## Ba6Al2O8(O2) (I4/m), temperature: 300
PET-MAD, anharmonic (SCPH), on a structure that the potential relaxed and DFT didn't results
lowest static phonon frequency in the supercell at room temperature (SCPH, machine-learned potential): 27 cm^-1
static frequency of the softest cell-doubling mode at room temperature (SCPH, machine-learned potential): 34 cm^-1
degree of anharmonicity at room temperature with zero-point vibrations included (SCPH, ML potential): 0.24
vibrational contribution to the free energy at room temperature by SCPH with a machine-learned force field (MLFF): 11.4 meV per atom
lowest temperature of dynamical stability from SCPH with an MLIP: 0.0 K
anharmonicity measure σ^A at room temperature without zero-point motion (SCPH, machine-learned potential): 0.23

## Ca2O2F2 (C2/m, monoclinic), temperature: 300
PET-OMAD, anharmonic (SCPH), on a structure that the potential relaxed and DFT didn't results
lowest static phonon frequency in the supercell at room temperature (SCPH, machine-learned potential): 88 cm^-1
static frequency of the softest cell-doubling mode at room temperature (SCPH, machine-learned potential): 90 cm^-1
degree of anharmonicity at room temperature with zero-point vibrations included (SCPH, ML potential): 0.28
vibrational contribution to the free energy at room temperature by SCPH with a machine-learned force field (MLFF): 24.8 meV per atom
lowest temperature of dynamical stability from SCPH with an MLIP: 0.0 K
anharmonicity measure σ^A at room temperature without zero-point motion (SCPH, machine-learned potential): 0.27